DFT results

Compound	Case	Method	Result
the first transition state in the aqueous cleavage of the Si-N bond of Si(OH)3-N(SiH3)2 (a cluster model of silicon nitride) by F⁻ with NH4⁺	3 further explicit waters, etchant at 1 mol/L, its parts already together, associative path; at this point: Si-F forms	ωB97M-V/SMD//B3LYP-D4	Wiberg bond order between the central Si and the leaving N 0.72; central Si atomic charge (IAO) 1.86 e; IAO charge on the leaving N -1.34 e; Wiberg bond order (WBO) of the forming silicon–fluorine bond 0.21
fourth intermediate in the aqueous cleavage of the Si-N bond of Si(NHSiH3)F2-NHSiH3 (a cluster model of silicon nitride) by HF with H3O⁺	3 further explicit waters, etchant at 1 mol/L, its parts already together, associative path; at this point: adduct	ωB97M-V/SMD//B3LYP-D4	Wiberg bond order between the central Si and the leaving N 0.47; central Si atomic charge (IAO) 1.92 e; IAO charge on the leaving N -0.93 e; Si-O WBO (newly formed bond) 0.44
the first intermediate in the aqueous cleavage of the Si-N bond of Si(NH2)2F-NHSiH3 (a cluster model of silicon nitride) by HCl	3 further explicit waters, etchant at 1 mol/L, its parts already together, associative path; at this point: adduct	ωB97M-V/SMD//B3LYP-D4	Wiberg bond order between the central Si and the leaving N 0.77; central Si atomic charge (IAO) 1.81 e; IAO charge on the leaving N -1.19 e; Si-O WBO (newly formed bond) 0.43
second transition state in the aqueous cleavage of the Si-N bond of Si(NH2)3-NHSiH3 (a cluster model of silicon nitride) by HF with HCl	3 further explicit waters, etchant at 1 mol/L, its parts already together, associative path; at this point: Si-O forms	ωB97M-V/SMD//B3LYP-D4	Wiberg bond order between the central Si and the leaving N 0.73; central Si atomic charge (IAO) 1.78 e; IAO charge on the leaving N -1.20 e; Wiberg bond order (WBO) of the forming silicon–oxygen bond 0.14
second intermediate in the aqueous cleavage of the Si-N bond of Si(NH2)3-NHCH3 (a cluster model of SiCN) by acid hydrolysis with H3O⁺	3 further explicit waters, etchant at 1 mol/L, associative path; at this point: adduct	ωB97M-V/SMD//B3LYP-D4	Wiberg bond order between the central Si and the leaving N 0.43; central Si atomic charge (IAO) 1.73 e; IAO charge on the leaving N -0.61 e; Si-O WBO (newly formed bond) 0.73
second transition state in the aqueous cleavage of the Si-N bond of SiCl(OH)2-NHSiH3 (a cluster model of nitride with leftover Cl) by water	3 further explicit waters, in pure water, associative path; at this point: H transfer	ωB97M-V/SMD//B3LYP-D4	Wiberg bond order between the central Si and the leaving N 0.78; central Si atomic charge (IAO) 1.74 e; IAO charge on the leaving N -1.19 e
third transition state in the aqueous cleavage of the Si-N bond of Si(OSi(OH)3)(OH)2-NHSiH3 (a cluster model of nitride with silica on it) by acid hydrolysis with H3O⁺	3 further explicit waters, etchant at 1 mol/L, associative path; at this point: Si-N breaks	ωB97M-V/SMD//B3LYP-D4	Wiberg bond order between the central Si and the leaving N 0.21; central Si atomic charge (IAO) 1.91 e; IAO charge on the leaving N -0.97 e
the first intermediate in the aqueous cleavage of the Si-N bond of Si(NHSiH3)2(OH)-NHSiH3 (a cluster model of silicon nitride) by water (helped by H3PO4)	3 further explicit waters, etchant at 1 mol/L, associative path; at this point: adduct	ωB97M-V/SMD//B3LYP-D4	Wiberg bond order between the central Si and the leaving N 0.39; central Si atomic charge (IAO) 1.74 e; IAO charge on the leaving N -0.93 e
the first transition state in the aqueous cleavage of the Si-N bond of Si(OH)3-NHSiH3 (a cluster model of silicon nitride) by HF with acetic acid	3 further explicit waters, etchant at 1 mol/L, its parts already together, associative path; at this point: Si-F forms	ωB97M-V/SMD//B3LYP-D4	Wiberg bond order between the central Si and the leaving N 0.55; central Si atomic charge (IAO) 1.89 e; IAO charge on the leaving N -0.96 e; Wiberg bond order (WBO) of the forming silicon–fluorine bond 0.12
transition state of the second step of aqueous silicon–nitrogen bond cleavage by H3PO4 in the silicon nitride model compound Si(OH)3–NH2	3 further explicit waters, etchant at 1 mol/L, associative path; at this point: Si-N breaks	ωB97M-V/SMD//B3LYP-D4	Wiberg bond order between the central Si and the leaving N 0.15; central Si atomic charge (IAO) 1.92 e; IAO charge on the leaving N -0.84 e
the first transition state in the aqueous cleavage of the Si-N bond of Si(NH2)3-N(SiH3)2 (a cluster model of silicon nitride) by acid hydrolysis with H3O⁺	3 further explicit waters, etchant at 1 mol/L, associative path; at this point: Si-O forms	ωB97M-V/SMD//B3LYP-D4	Wiberg bond order between the central Si and the leaving N 0.77; central Si atomic charge (IAO) 1.74 e; IAO charge on the leaving N -1.32 e; Wiberg bond order (WBO) of the forming silicon–oxygen bond 0.10
the second intermediate in the aqueous cleavage of the Si-N bond of Si(NH2)F2-N(SiH3)2 (a cluster model of silicon nitride) by HF	3 further explicit waters, etchant at 1 mol/L, associative path; at this point: adduct	ωB97M-V/SMD//B3LYP-D4	Wiberg bond order between the central Si and the leaving N 0.63; central Si atomic charge (IAO) 1.89 e; IAO charge on the leaving N -1.33 e; Si-O WBO (newly formed bond) 0.39
first intermediate in the H3PO4-assisted hydrolysis of the Si-N bond of the silicon nitride cluster model SiH(OH)2-NHSiH3 in aqueous solution	3 further explicit waters, etchant at 1 mol/L, associative path; at this point: adduct	ωB97M-V/SMD//B3LYP-D4	Wiberg bond order between the central Si and the leaving N 0.43; central Si atomic charge (IAO) 1.61 e; IAO charge on the leaving N -0.94 e
third intermediate in the aqueous cleavage of the Si-N bond of Si(NH2)2F-NHSiH3 (a cluster model of silicon nitride) by water	2 further explicit waters, in pure water, associative path; at this point: adduct	ωB97M-V/SMD//B3LYP-D4	Wiberg bond order between the central Si and the leaving N 0.46; central Si atomic charge (IAO) 1.82 e; IAO charge on the leaving N -0.96 e; Si-O WBO (newly formed bond) 0.78
aqueous SiH-NH at a corner of the cage Si4(NH)6, whose other corners bear H	bond at the dash intact, prior to any attack	ωB97M-V/SMD//B3LYP-D4	Wiberg bond order between the central Si and the leaving N 0.76; central Si atomic charge (IAO) 1.47 e; IAO charge on the leaving N -1.20 e; ε_HOMO -9.244 eV; LUMO energy (may be a diffuse state) 0.757 eV
intermediate in the aqueous cleavage of the Si-N bond of SiH3-NHSiH3 (a cluster model of hydrogen-rich nitride or polysilazane) by HF	3 further explicit waters, etchant at 1 mol/L, associative path; at this point: adduct	ωB97M-V/SMD//B3LYP-D4	Wiberg bond order between the central Si and the leaving N 0.38; central Si atomic charge (IAO) 1.00 e; IAO charge on the leaving N -0.95 e; Si-F WBO (newly formed bond) 0.44
second transition state (TS2) for breaking the Si-N bond of the Si3N4 model cluster Si(NH2)(OH)2-NH2 with HF2⁻(aq)	3 further explicit waters, etchant at 1 mol/L, associative path; at this point: Si-N breaks	ωB97M-V/SMD//B3LYP-D4	Wiberg bond order between the central Si and the leaving N 0.12; central Si atomic charge (IAO) 1.92 e; IAO charge on the leaving N -0.85 e
fifth transition state in the aqueous cleavage of the Si-N bond of Si(NH2)2F-NHSiH3 (a cluster model of silicon nitride) by HF	6 further explicit waters, etchant at 1 mol/L, associative path; at this point: H transfer	ωB97M-V/SMD//B3LYP-D4	Wiberg bond order between the central Si and the leaving N 0.52; central Si atomic charge (IAO) 1.85 e; IAO charge on the leaving N -1.01 e
third intermediate in the aqueous cleavage of the Si-N bond of Si(NH2)2F-NHSiH3 (a cluster model of silicon nitride) by HF	3 further explicit waters, etchant at 1 mol/L, associative path; at this point: adduct	ωB97M-V/SMD//B3LYP-D4	Wiberg bond order between the central Si and the leaving N 0.65; central Si atomic charge (IAO) 1.84 e; IAO charge on the leaving N -1.20 e; Si-O WBO (newly formed bond) 0.56
fifth intermediate in the aqueous cleavage of the Si-N bond of Si(NH2)3-NH2 (a cluster model of silicon nitride) by water (helped by H2PO4⁻)	3 further explicit waters, etchant at 1 mol/L, associative path; at this point: adduct	ωB97M-V/SMD//B3LYP-D4	Wiberg bond order between the central Si and the leaving N 0.62; central Si atomic charge (IAO) 1.71 e; IAO charge on the leaving N -0.96 e
the fifth transition state in the aqueous cleavage of the Si-N bond of Si(OSiH3)(NH2)2-NHSiH3 (a cluster model of silicon oxynitride) by water (helped by H3PO4)	3 further explicit waters, etchant at 1 mol/L, associative path; at this point: Si-O breaks	ωB97M-V/SMD//B3LYP-D4	Wiberg bond order between the central Si and the leaving N 0.74; central Si atomic charge (IAO) 1.79 e; IAO charge on the leaving N -1.20 e
sixth transition state in the aqueous cleavage of the Si-N bond of Si(NH2)2-NH in the ring Si(NH2)2NH(SiH2NH) (a cluster model of silicon nitride) by water (helped by H3PO4)	3 further explicit waters, etchant at 1 mol/L, associative path; at this point: Si-N breaks	ωB97M-V/SMD//B3LYP-D4	Wiberg bond order between the central Si and the leaving N 0.19; central Si atomic charge (IAO) 1.80 e; IAO charge on the leaving N -1.00 e
the second transition state in the aqueous cleavage of the Si-N bond of Si(NH2)2F-NHSiH3 (a cluster model of silicon nitride) by H3PO4	2 further explicit waters, etchant at 1 mol/L, associative path; at this point: 2 H transfers	ωB97M-V/SMD//B3LYP-D4	Wiberg bond order between the central Si and the leaving N 0.81; central Si atomic charge (IAO) 1.83 e; IAO charge on the leaving N -1.18 e
second intermediate in the aqueous cleavage of the Si-N bond of Si(CH3)(NH2)2-NHSiH3 (a cluster model of SiCN) by water	3 further explicit waters, in pure water, associative path; at this point: adduct	ωB97M-V/SMD//B3LYP-D4	Wiberg bond order between the central Si and the leaving N 0.38; central Si atomic charge (IAO) 1.67 e; IAO charge on the leaving N -0.94 e; Si-O WBO (newly formed bond) 0.73
TS3 (Si–N hydrolysis assisted by H3PO4, Si nitride model cluster Si(NH2)2(OH)-NHSiH3, aqueous phase)	3 further explicit waters, etchant at 1 mol/L, associative path; at this point: Si-O forms	ωB97M-V/SMD//B3LYP-D4	Wiberg bond order between the central Si and the leaving N 0.76; central Si atomic charge (IAO) 1.80 e; IAO charge on the leaving N -1.20 e; Wiberg bond order (WBO) of the forming silicon–oxygen bond 0.07
TS3 (Si–N hydrolysis assisted by H3PO4, Si nitride model cluster Si(NH2)2F-N(SiH3)2, aqueous phase)	3 further explicit waters, etchant at 1 mol/L, associative path; at this point: H transfer	ωB97M-V/SMD//B3LYP-D4	Wiberg bond order between the central Si and the leaving N 0.75; central Si atomic charge (IAO) 1.80 e; IAO charge on the leaving N -1.33 e
fourth transition state in the aqueous cleavage of the Si-N bond of Si(NH2)3-N(CH3)SiH3 (a cluster model of SiCN) by H3PO4	3 further explicit waters, etchant at 1 mol/L, associative path; at this point: Si-N breaks	ωB97M-V/SMD//B3LYP-D4	Wiberg bond order between the central Si and the leaving N 0.07; central Si atomic charge (IAO) 1.81 e; IAO charge on the leaving N -0.85 e
TS2 of the aqueous Si(NH2)3-NH2 + H2O reaction assisted by NH3 (Si–N cleavage, cluster model of SiN_x)	3 further explicit waters, etchant at 1 mol/L, associative path; at this point: H transfer	ωB97M-V/SMD//B3LYP-D4	Wiberg bond order between the central Si and the leaving N 0.59; central Si atomic charge (IAO) 1.71 e; IAO charge on the leaving N -0.99 e
aqueous-phase Si(CH3)(NH2)2-NHSiH3	bond at the dash intact, prior to any attack	ωB97M-V/SMD//B3LYP-D4	Wiberg bond order between the central Si and the leaving N 0.75; central Si atomic charge (IAO) 1.68 e; IAO charge on the leaving N -1.20 e; ε_HOMO -9.227 eV; LUMO energy (may be a diffuse state) 0.889 eV
second transition state in the aqueous cleavage of the Si-N bond of Si(NH2)2-NH in the ring Si(NH2)2NH(SiH2NH) (a cluster model of silicon nitride) by water	3 further explicit waters, in pure water, associative path; at this point: H transfer	ωB97M-V/SMD//B3LYP-D4	Wiberg bond order between the central Si and the leaving N 0.48; central Si atomic charge (IAO) 1.72 e; IAO charge on the leaving N -1.06 e
third intermediate in the aqueous cleavage of the Si-N bond of Si(NH2)2F-NH2 (a cluster model of silicon nitride) by OH⁻	3 further explicit waters, etchant at 1 mol/L, associative path; at this point: adduct	ωB97M-V/SMD//B3LYP-D4	Wiberg bond order between the central Si and the leaving N 0.70; central Si atomic charge (IAO) 1.78 e; IAO charge on the leaving N -1.01 e; Si-O WBO (newly formed bond) 0.87
the intermediate in the aqueous cleavage of the Si-N bond of Si(OH)3-NH2 (a cluster model of silicon nitride) by water (helped by HF)	3 further explicit waters, etchant at 1 mol/L, associative path; at this point: adduct	ωB97M-V/SMD//B3LYP-D4	Wiberg bond order between the central Si and the leaving N 0.44; central Si atomic charge (IAO) 1.87 e; IAO charge on the leaving N -0.77 e